DFT results

InAg5Ba in Pnma, orthorhombic, neutral In vacancy defect, In-rich growth conditions by r2SCAN (remark: ends as Ag on In's site beside a vacancy of Ag) → defect formation energy 0.8 eV